[B2GP-PLYP-D3(BJ)//ωB97X-D3(BJ)] vapor-phase Sn(OH)₂ splitting into neutral Sn(OH) and OH fragments (remark: not checked against measurements): bond dissociation energy at 0 K = 4.10 eV
[PBE0-D3(BJ)//ωB97X-D3(BJ)] vapor-phase CF₃CHO splitting into neutral CF₃ and HCO fragments, parent molecule: trifluoroacetaldehyde (remark: not checked against measurements): bond dissociation energy at 0 K = 3.38 eV
[CCSD(T)//ωB97X-D3(BJ)] the gas-phase dissociation Si(iPr)Cl2 → Si(iPr)Cl + Cl (remark: not checked against measurements): bond dissociation energy at 0 K = 3.36 eV
[r2SCAN-D4//ωB97X-D3(BJ)] vapor-phase elimination of atomic F from InFCl₂ to give InCl₂ (remark: not checked against measurements): bond dissociation energy at 0 K = 4.41 eV
[CCSD(T)//ωB97X-D3(BJ)] vapor-phase elimination of atomic H from SbH₃ to give SbH₂ (remark: not checked against measurements): bond dissociation energy at 0 K = 2.77 eV
[B2GP-PLYP-D3(BJ)//ωB97X-D3(BJ)] vapor-phase elimination of atomic Cl from AlCl₃(NH₃) to give AlCl₂(NH₃) (remark: not checked against measurements): bond dissociation energy at 0 K = 5.32 eV
[PBE0-D3(BJ)//ωB97X-D3(BJ)] gas-phase dissociation C5Me5 → C10H14 (SMILES C=C1C(C)=C(C)C(C)=C1C) + H, parent molecule: pentamethylcyclopentadienyl radical (remark: not checked against measurements): bond dissociation energy at 0 K = 2.27 eV
[B2GP-PLYP-D3(BJ)//ωB97X-D3(BJ)] vapor-phase SiCl₃(O₂CH) splitting into neutral SiCl₃ and O₂CH fragments (remark: not checked against measurements): bond dissociation energy at 0 K = 5.15 eV
[PBE0-D3(BJ)//ωB97X-D3(BJ)] vapor-phase elimination of atomic H from Ge₂H₆ to give GeH₂(GeH₃) (remark: not checked against measurements): bond dissociation energy at 0 K = 3.36 eV
[PBE0-D3(BJ)//ωB97X-D3(BJ)] gas-phase dissociation Mo(NtBu)2Br → Mo(NtBu)Br + NtBu (remark: not checked against measurements): bond dissociation energy at 0 K = 4.29 eV
[r2SCAN-D4//ωB97X-D3(BJ)] the gas-phase dissociation SbCl2(SH) → SbCl2 + SH (remark: not checked against measurements): bond dissociation energy at 0 K = 2.54 eV
[B2GP-PLYP-D3(BJ)//ωB97X-D3(BJ)] the gas-phase dissociation SnH2Ph → SnHPh + H (remark: not checked against measurements): bond dissociation energy at 0 K = 1.78 eV
[r2SCAN-D4//ωB97X-D3(BJ)] gas-phase dissociation Mo(NtBu)Cl2 → Mo(NtBu)Cl + Cl (remark: not checked against measurements): bond dissociation energy at 0 K = 4.26 eV
[CCSD(T)//ωB97X-D3(BJ)] gas-phase dissociation InH2(tBu) → InH2 + tBu (remark: not checked against measurements): bond dissociation energy at 0 K = 2.30 eV
[ωB97M-V//ωB97X-D3(BJ)] gas-phase dissociation SiCl(OMe) → Si(OMe) + Cl (remark: not checked against measurements): bond dissociation energy at 0 K = 4.75 eV
[B2GP-PLYP-D3(BJ)//ωB97X-D3(BJ)] gas-phase dissociation AuMe(CNMe) → Au(CNMe) + CH3, CNMe: methyl isocyanide (remark: not checked against measurements): bond dissociation energy at 0 K = 3.50 eV
[CCSD(T)//ωB97X-D3(BJ)] vapor-phase FeCl₂(CO) splitting into neutral FeCl₂ and CO fragments (remark: not checked against measurements): bond dissociation energy at 0 K = 0.52 eV
[r2SCAN-D4//ωB97X-D3(BJ)] the gas-phase dissociation GaMe2(acac) → GaMe2 + acac, acac: acetylacetonato (remark: not checked against measurements): bond dissociation energy at 0 K = 4.61 eV
[ωB97M-V//ωB97X-D3(BJ)] gas-phase dissociation IrMeF2 → IrF2 + CH3 (remark: not checked against measurements): bond dissociation energy at 0 K = 2.35 eV
[ωB97M-V//ωB97X-D3(BJ)] gas-phase dissociation Mo(NtBu)(NH2) → Mo(NtBu) + NH2 (remark: not checked against measurements; a ground state's spin is unsure): bond dissociation energy at 0 K = 3.97 eV
[CCSD(T)//ωB97X-D3(BJ)] vapor-phase elimination of atomic Cl from SiOCl(OH) to give SiO(OH) (remark: not checked against measurements): bond dissociation energy at 0 K = 4.49 eV
[ωB97M-V//ωB97X-D3(BJ)] vapor-phase C₂HF₅ splitting into neutral CF₃ and CHF₂ fragments, parent molecule: pentafluoroethane (remark: not checked against measurements): bond dissociation energy at 0 K = 4.13 eV
[B2GP-PLYP-D3(BJ)//ωB97X-D3(BJ)] vapor-phase elimination of atomic Cl from Se(CF₃)Cl to give Se(CF₃) (remark: not checked against measurements): bond dissociation energy at 0 K = 2.51 eV
[B2GP-PLYP-D3(BJ)//ωB97X-D3(BJ)] gas-phase dissociation TiCl2(NEt2) → TiCl(NEt2) + Cl (remark: not checked against measurements): bond dissociation energy at 0 K = 4.88 eV
[CCSD(T)//ωB97X-D3(BJ)] vapor-phase Ir(C₂H₄)₂ splitting into neutral Ir(C₂H₄) and C₂H₄ fragments (remark: not checked against measurements): bond dissociation energy at 0 K = 2.18 eV
[r2SCAN-D4//ωB97X-D3(BJ)] vapor-phase elimination of atomic F from MoF₅Cl to give MoF₄Cl (remark: not checked against measurements): bond dissociation energy at 0 K = 3.87 eV
[PBE0-D3(BJ)//ωB97X-D3(BJ)] vapor-phase elimination of atomic F from SeOF₂ to give SeOF (remark: not checked against measurements): bond dissociation energy at 0 K = 3.59 eV
[B2GP-PLYP-D3(BJ)//ωB97X-D3(BJ)] gas-phase dissociation SnMe3(OCH2CF3) → SnMe3 + OCH2CF3 (remark: not checked against measurements): bond dissociation energy at 0 K = 3.81 eV
[B2GP-PLYP-D3(BJ)//ωB97X-D3(BJ)] gas-phase dissociation In(CH2Ph)Cl2 → In(CH2Ph)Cl + Cl (remark: not checked against measurements): bond dissociation energy at 0 K = 3.73 eV
[r2SCAN-D4//ωB97X-D3(BJ)] gas-phase dissociation SiF2(OtBu) → SiF(OtBu) + F (remark: not checked against measurements): bond dissociation energy at 0 K = 4.80 eV
[ωB97M-V//ωB97X-D3(BJ)] vapor-phase elimination of atomic Cl from TiCl₄(OH₂) to give TiCl₃(OH₂) (remark: not checked against measurements): bond dissociation energy at 0 K = 3.00 eV
[B2GP-PLYP-D3(BJ)//ωB97X-D3(BJ)] gas-phase dissociation CoCp(CO)(NH3) → Co(CO)(NH3) + Cp (remark: not checked against measurements; the double hybrid and the other functionals disagree; a ground state's spin is unsure; spin-contaminated): bond dissociation energy at 0 K = 1.95 eV